First-principles data

Q: What does r²SCAN on HSE06 geometries give for Fe on Ga's site next to interstitial H in wurtzite GaN (space group P63mc) (charge 0, spin 2, about Cs symmetry, nucleus: Ga with 4 N at 1.93 to 1.95 Å, 3.24 Å from the atom with the most spin, mean of 2 alike) (remark: the isotropic part lacks core polarization; in a test radical the isotropic part was over 25% off the all-electron value)?
A: The gallium-69 contact hyperfine constant is 15.5 MHz and the axial hyperfine coupling constant b of ⁶⁹Ga (with A∥ = a + 2b) is 1.32 MHz.